DFT results

LAK + Boltzmann transport with a constant mean free path run on B11 TiAu in P4/nmm, #129, r2SCAN-optimized geometry (remark: the same calculation in r2SCAN missed its lab check; so anisotropic that a polycrystal's value can lie far from the mean) finished: ordinary weak-field Hall coefficient at 295 K (negative if electron-like) (field along a) = 0.965 ×10⁻¹⁰ m³/C, ordinary weak-field Hall coefficient at 295 K (negative if electron-like) (field along c) = 1.23 ×10⁻¹⁰ m³/C, ordinary weak-field Hall coefficient at 295 K (negative if electron-like) (averaged over directions) = 1.05 ×10⁻¹⁰ m³/C
HSE06 + Boltzmann transport with a constant relaxation time run on YGe3 in Cmcm, r2SCAN structure, axes c < a < b (remark: the same calculation in r2SCAN missed its lab check on Hall coefficients for a constant mean free path; so anisotropic that a polycrystal's value can lie far from the mean) finished: ordinary weak-field Hall coefficient at 295 K (negative if electron-like) (field along a) = -1.93 ×10⁻¹⁰ m³/C, ordinary weak-field Hall coefficient at 295 K (negative if electron-like) (field along b) = 0.309 ×10⁻¹⁰ m³/C, ordinary weak-field Hall coefficient at 295 K (negative if electron-like) (field along c) = 1.96 ×10⁻¹⁰ m³/C, ordinary weak-field Hall coefficient at 295 K (negative if electron-like) (averaged over directions) = 0.113 ×10⁻¹⁰ m³/C